amorphous InGaO_x (In/Ga = 3/1), O atom (bonded to 4 In; to 3 In and 1 Ga without the defect; 2.51 Å from the defect) at interstitial H (charge -1; as a hydroxyl; nearest metals In at 2.5 Å, In at 2.5 Å, In at 2.6 Å, In at 2.8 Å and In at 3.2 Å) by r2SCAN (remark: not checked against measurements; a learned potential made the glass; metals trap two of the electrons, and in HSE06 such forms are almost never as stable as charge +1; includes a lasting rearrangement of the glass; without the cell's charged background, about 0.2 eV higher per unit of positive charge; with the core hole its sign may differ) -> ΔEB(O 1s, initial state) with respect to the pristine-film O average -0.52 eV, initial-state oxygen 1s core-electron binding energy minus that of the same atom without the defect -0.29 eV
O interstitial in amorphous In-Zn-O (In:Zn = 1:2), mean over 3 sites with 2 In + 2 Zn around the defect's anion by HSE06 (remark: a learned potential made the glass; not checked against measurements; it may sooner change its charge at some sites; a lower hop is often missed) -> lowest single-hop barrier (charge -2, the spare oxide ion moves on) 0.53 eV